First-principles data

Within r²SCAN+U, tetragonal CuBeO2 (space group P-4m2, tetragonal) is found to have a max. AM spin splitting of 0.90 eV, an average AM spin splitting of 0.395 eV and a stabilization energy of the best altermagnetic state over the best non-altermagnetic state of 0.4 meV per magnetic atom.
KFeBr3 (space group Pnma) was studied in r²SCAN+U+rVV10, where its max. AM spin splitting equals 0.07 eV, its average AM spin splitting equals 0.006 eV and its stabilization energy of the best altermagnetic state over the best non-altermagnetic state equals 0.1 meV per magnetic atom.
Within r²SCAN+U, rhombohedral perovskite LaCuO3 is found to have a max. AM spin splitting of 0.19 eV, an average AM spin splitting of 0.034 eV and a stabilization energy of the best altermagnetic state over the best non-altermagnetic state of 130.1 meV per magnetic atom.
Within r²SCAN+U, LiCoF4 (space group I41md) is found to have a max. AM spin splitting of 0.27 eV, an average AM spin splitting of 0.061 eV and a stabilization energy of the best altermagnetic state over the best non-altermagnetic state of 6.1 meV per magnetic atom.
Within r2SCAN meta-GGA, Li3FeN2 (space group I-42d) is found to have a max. AM spin splitting of 0.25 eV, an average AM spin splitting of 0.047 eV and a stabilization energy of the best altermagnetic state over the best non-altermagnetic state of 127.3 meV per magnetic atom.
Within r²SCAN+U, rhombohedral LaMoO3 (space group R-3c, rhombohedral) is found to have a max. AM spin splitting of 0.11 eV and a stabilization energy of the best altermagnetic state over the best non-altermagnetic state of 31.9 meV per magnetic atom.
BiRuO3(OH)2 (space group Cc) was studied in r2SCAN meta-GGA, where its max. AM spin splitting equals 0.42 eV, its average AM spin splitting equals 0.097 eV and its stabilization energy of the best altermagnetic state over the best non-altermagnetic state equals 4.0 meV per magnetic atom.
Within r²SCAN+U, Ni2V2O7 (space group Fdd2) is found to have a max. AM spin splitting of 0.46 eV, an average AM spin splitting of 0.051 eV and a stabilization energy of the best altermagnetic state over the best non-altermagnetic state of 0.3 meV per magnetic atom.
Within r²SCAN+U+rVV10, Cu2O(SeO4) (space group C2/c) is found to have a max. AM spin splitting of 0.38 eV, an average AM spin splitting of 0.076 eV and a stabilization energy of the best altermagnetic state over the best non-altermagnetic state of 0.1 meV per magnetic atom.
Within r²SCAN+U, orthorhombic PrFeO3 is found to have a max. AM spin splitting of 0.06 eV, an average AM spin splitting of 0.010 eV and a stabilization energy of the best altermagnetic state over the best non-altermagnetic state of 32.7 meV per magnetic atom.
rutile-type iron difluoride was studied in r²SCAN+U, where its max. AM spin splitting equals 0.06 eV, its average AM spin splitting equals 0.014 eV and its stabilization energy of the best altermagnetic state over the best non-altermagnetic state equals 8.9 meV per magnetic atom.
Within r2SCAN meta-GGA, orthorhombic SrCoN (space group Cmcm, orthorhombic) is found to have a max. AM spin splitting of 0.13 eV, an average AM spin splitting of 0.013 eV and a stabilization energy of the best altermagnetic state over the best non-altermagnetic state of 8.5 meV per magnetic atom.
Cu2V2O7 (space group Fdd2) was studied in r²SCAN+U, where its max. AM spin splitting equals 0.11 eV, its average AM spin splitting equals 0.015 eV and its stabilization energy of the best altermagnetic state over the best non-altermagnetic state equals 2.2 meV per magnetic atom.
Within r²SCAN+U, MnFe2F9 (space group C2/c) is found to have a max. AM spin splitting of 0.17 eV, an average AM spin splitting of 0.054 eV and a stabilization energy of the best altermagnetic state over the best non-altermagnetic state of 17.4 meV per magnetic atom.
Sr2YbRuO6 (space group P21/c) was studied in r2SCAN meta-GGA, where its max. AM spin splitting equals 0.13 eV, its average AM spin splitting equals 0.019 eV and its stabilization energy of the best altermagnetic state over the best non-altermagnetic state equals -0.7 meV per magnetic atom.
tetragonal Li2V3O5 (space group P41, tetragonal) was studied in r²SCAN+U, where its max. AM spin splitting equals 0.19 eV, its average AM spin splitting equals 0.036 eV and its stabilization energy of the best altermagnetic state over the best non-altermagnetic state equals 24.1 meV per magnetic atom.